First-principles data

compound	system	method	remark	binding energy (positive if bound) relative to 2 free F atoms (charge +1 before and after) [eV]	binding energy (positive if bound) relative to 2 free F atoms (Fermi level at the VBM of GaAs) [eV]	binding energy (positive if bound) relative to 2 free F atoms (Fermi level at mid-gap of GaAs) [eV]
an As vacancy with added 2 F near the interface of Al2O3 on Ga-terminated GaAs(001)	1.7 Å into the GaAs from interface 1, the upper cation-terminated (001) face of GaAs against Al2O3	DFT (r2SCAN)	one site in one model; the defect moves or rebonds away from this site; includes a wider rearrangement of the stack; a lower state of another sort isn't counted; not checked against measurements	10.06	10.06	10.06